Calculated properties

La2MgZnTe5 in Cmc21, La vacancy, site 4a at 0 0.11 0 | r2SCAN+rVV10 with HSE06 band edges (remark: further charges may be stable) | emission width at 300 K (electron capture at charge -2) 0.24 eV
Ca3MgO4 in Cmmm, Mg vacancy | r2SCAN with HSE06 band edges | emission width at 300 K (electron capture at charge -1) 0.63 eV
ordered In0.5Al0.5Sb in R3m, Si atom occupying an Al lattice site | r2SCAN+rVV10 with HSE06 band edges | emission width at 300 K (hole capture at charge 0) 0.21 eV
yttrium scandate in P63cm, N atom occupying an O lattice site, site 4b at 1/3 2/3 0.25 | r2SCAN with HSE06 band edges | emission width at 300 K (electron capture at charge 0) 0.70 eV
Y2ZnSe4 spinel, Se-on-Zn antisite defect | r2SCAN+rVV10 with HSE06 band edges (remark: further charges may be stable) | emission width at 300 K (electron capture at charge +1) 0.35 eV
ScGa3N4 in Cm, Mg on Sc's site | HSE06 (remark: further charges may be stable) | emission width at 300 K (electron capture at charge 0) 0.49 eV
zinc-blende cadmium sulphide in F-43m, interstitial W atom | r2SCAN with HSE06 band edges (remark: further charges may be stable) | emission width at 300 K (electron capture at charge +4) 0.32 eV
Rb2SrThS4 in P2/m, Ba atom occupying a Rb lattice site, site 1e at 0.5 0.5 0 | r2SCAN+rVV10 with HSE06 band edges (remark: further charges may be stable) | emission width at 300 K (hole capture at charge 0) 0.35 eV
MgMo3S4 in P-1, S vacancy, site 2i at 0.4 0.21 0.14 | r2SCAN with HSE06 band edges | emission width at 300 K (hole capture at charge -1) 0.33 eV
GaAlO3 in Pna21, Mg atom occupying a Ga lattice site, site 4a at 0.18 0.84 0.19 | r2SCAN with HSE06 band edges (remark: further charges may be stable) | emission width at 300 K (electron capture at charge 0) 0.77 eV
BaMg3TiN4 in Cm, Li on Mg's site, site 2a at 0.18 0 0.56 | r2SCAN with HSE06 band edges | emission width at 300 K (electron capture at charge 0) 0.45 eV
digallium tritelluride in Cc, Ga-on-Te antisite defect, site 4a at 0.13 0.42 0.36 | r2SCAN+rVV10 with HSE06 band edges (remark: further charges may be stable) | emission width at 300 K (electron capture at charge +1) 0.32 eV
Ba2AsSe3Br in Pnma, O on Br's site | r2SCAN+rVV10 with HSE06 band edges (remark: further charges may be stable) | emission width at 300 K (electron capture at charge 0) 0.46 eV
ZnGaAsS in R3m, S vacancy | r2SCAN with HSE06 band edges (remark: further charges may be stable) | emission width at 300 K (electron capture at charge +2) 0.45 eV
monoclinic gallium(III) oxide, Fe atom occupying a Ga lattice site, site 4i at 0.34 0 0.19 | HSE06 | emission width at 300 K (hole capture at charge -1) 0.67 eV
La2GaN3 in C2/c, N vacancy, site 4e at 0 0.6 0.25 | r2SCAN with HSE06 band edges (remark: further charges may be stable) | emission width at 300 K (electron capture at charge +3) 0.51 eV
Sc3GaO6 in R-3, Mg atom occupying a Ga lattice site, site 3b at 0 0 0.5 | r2SCAN with HSE06 band edges (remark: further charges may be stable) | emission width at 300 K (electron capture at charge 0) 0.65 eV
TiSnO3 in P21/m, vanadium atom occupying a Ti lattice site | r2SCAN+rVV10 with HSE06 band edges (remark: further charges may be stable) | emission width at 300 K (hole capture at charge -1) 0.62 eV
AgI3O8 in Pnc2, O vacancy, site 4c at 0.08 0.25 0.41 | r2SCAN with HSE06 band edges (remark: further charges may be stable) | emission width at 300 K (electron capture at charge +2) 0.64 eV
yttrium oxyfluoride in Pnma, Ni atom occupying an Y lattice site | r2SCAN with HSE06 band edges | emission width at 300 K (electron capture at charge 0) 0.80 eV
oldhamite (calcium sulphide), S self-interstitial | r2SCAN with HSE06 band edges | emission width at 300 K (electron capture at charge +1) 0.40 eV
strontium gallate in P21/c, Li atom occupying a Sr lattice site, site 4e at 0.22 0.61 0.23 | HSE06 | emission width at 300 K (electron capture at charge 0) 0.80 eV
Ge3N4 in P31c, Ni on Ge's site, site 6c at 0.08 0.51 0 | r2SCAN with HSE06 band edges (remark: further charges may be stable) | emission width at 300 K (electron capture at charge 0) 0.48 eV
α-Bi2O2(SeO3) in Aem2, N atom occupying an O lattice site, site 8d at 0.42 0.15 0.17 | r2SCAN+rVV10 with HSE06 band edges | emission width at 300 K (electron capture at charge 0) 0.59 eV